First-principles data

| Compound | Case | Theory | Remark | Fermi-referenced Cu 2p3/2 XPS binding energy calibrated to a single measured peak [eV] | E_B(Cu 2p3/2) − E_B(substrate Cu 2p3/2) [eV] |
|---|---|---|---|---|---|
| clean (111) surface of copper | surface Cu atom (bonded to 9 Cu, and to N of the adsorbate; level with the adsorbate-free surface's top heavy atom; one of 3 alike) beside reacted NF3 (split into FN (on Cu) and 2 × F (on Cu)), at a coverage of 1.14/nm² | PBEsol ΔSCF on r2SCAN+rVV10 geometries | its lab check passed, but had no case like this; other products may be lower | 932.73 | -0.08 |